Calculated properties

With r2SCAN+rVV10, we obtain for OH-terminated a-Ta₂O₅ with 3.1 HF/nm² adsorbed (rearranged structure) (simulation cell with a 1.27 nm² cross-section parallel to the surface) (remark: from a provisional projection; one patch of a glass that a learned potential made) a mean ICOHP of the intact O–Ta back bonds before modification, for surface O bonded to 1 H of the added atoms of -6.59 eV and an average O-Ta back-bond ICOHP after surface modification (unbroken bonds, surface O with 1 added H) of -4.21 eV.